[r²SCAN] Ga5O6 (C2/m), no spin: ρ = 5.45 g/cm3, E_coh = 4.64 eV/atom, total density of states (TDOS) at E_F = 0.139 per eV per atom
[r²SCAN] Co16Al14SiB (Cm): ρ = 6.38 g/cm3, energy above the convex hull of competing phases = 48 meV atom⁻¹, E_coh = 4.75 eV/atom, total density of states (TDOS) at E_F = 0.26 per eV per atom
[r²SCAN] Zn3Ga4Al3Ge3N13 (P6_3): ρ = 5.46 g/cm3, energy above the convex hull of competing phases = 36 meV atom⁻¹, E_coh = 4.56 eV/atom
[r²SCAN] Fe35Ga2Al7Si26 (R-3): ρ = 6.87 g/cm3, energy above the convex hull of competing phases = 23 meV atom⁻¹, total density of states (TDOS) at E_F = 0.26 per eV per atom
[r²SCAN] Ti2InN MAX phase: ρ = 6.52 g/cm3, E_coh = 5.35 eV/atom, total density of states (TDOS) at E_F = 0.543 per eV per atom; vs experimental value: density 6.54 g/cm³ (hexagonal, X-ray density)
[r²SCAN] CsBeSiH5 (Pnnm): ρ = 2.02 g/cm3, energy above the convex hull of competing phases = 20 meV atom⁻¹, E_coh = 2.79 eV/atom
[r²SCAN] Ga18Al17Ge2As35 (P1): ρ = 4.52 g/cm3, energy above the convex hull of competing phases = 18 meV atom⁻¹, E_coh = 3.57 eV/atom
[r2SCAN+rVV10] SrAl2Te4 (I422): ρ = 4.69 g/cm3, energy above the convex hull of competing phases = 13 meV atom⁻¹, E_coh = 3.76 eV/atom
[r²SCAN] Cu3Mg2SbO6 (C2/m): ρ = 5.35 g/cm3, energy above the convex hull of competing phases = -23 meV atom⁻¹, E_coh = 4.58 eV/atom
[r²SCAN] SrLa2Rh4As4 (Pmmm): ρ = 7.93 g/cm3, energy above the convex hull of competing phases = 30 meV atom⁻¹, E_coh = 5.00 eV/atom, total density of states (TDOS) at E_F = 0.45 per eV per atom
[r2SCAN+rVV10] potassium disulfide (Cmce): ρ = 1.92 g/cm3, energy above the convex hull of competing phases = 22 meV atom⁻¹, E_coh = 3.10 eV/atom; vs experimental value: K2S2 (Na2O2 type, P-62m): density 1.89 g/cm³ (sample heated to 320 C under N2)
[r²SCAN] CaAlO(BO3) (Ccc2): ρ = 2.61 g/cm3, energy above the convex hull of competing phases = 10 meV atom⁻¹, E_coh = 6.46 eV/atom